initially bare Si(100), with buckled dimers (p(2×2)), then modified (added Cl: 10.2 per nm²), recoil ejection of Si from the surface, kick along the outward normal to the Si atom and not to its ligands, which has 1 Si-Si and 3 Si-Cl bonds to the surface or its ligands and lies 1.03 Å below the highest atom, 1.18 nm² cell at 0 K | r2SCAN molecular dynamics (remark: not checked against measurements; it's so stretched that it may come apart) | outward kinetic energy left to the SiCl3 once it has escaped (estimated after a recoil of 14.39 eV) 2.14 eV